Computed values

At the optPBE-vdW level, bismuth fluoride in Cmcm, #63 shows a theoretical electronic band gap of 5.03 eV. At the BEEF-vdW level, the (110) surface of MnCo4 in I4/m (3.9 Å film) shows a theoretical electronic band gap of 0.00 eV. At the HISS level, ordered Sn0.5Ge0.25Si0.25 in I-42d, #122 shows a theoretical electronic band gap of 0.95 eV. According to HSE06, CaCdNb4O12 in C2/m, #12 has a theoretical electronic band gap of 4.77 eV. According to TASK, SrLaZn2Si2 (11-20) in P-3m1, #164 (8.4 Å film) (remark: doubtful: so small a gap may close between the k-points) has a theoretical electronic band gap of 0.03 eV. According to HSE06, Fe4Co3Pd (100) in I4/mmm, #139 (3.8 Å film) has a theoretical electronic band gap of 0.00 eV. According to SOGGA, SrLiBiTe3 in P2_1/m, #11 has a theoretical electronic band gap of 1.14 eV. According to PBEsol, Co2ZnSi in Fm-3m has a theoretical electronic band gap of 0.00 eV. According to HISS+SOC, KHBr2 (100) in I4/mcm, #140 (14.5 Å film) has a theoretical electronic band gap of 5.93 eV. At the HISS+SOC level, a (110) thin film of TaAu2Cu (about 8 Å thick) shows a theoretical electronic band gap of 0.00 eV. At the B3LYP level, GaB4As2P2Sb in P1, #1 shows a theoretical electronic band gap of 2.13 eV. According to HSE06, ordered Hf0.5Ti0.5N (11-20) in R-3m, #166 (9.3 Å film) has a theoretical electronic band gap of 0.00 eV.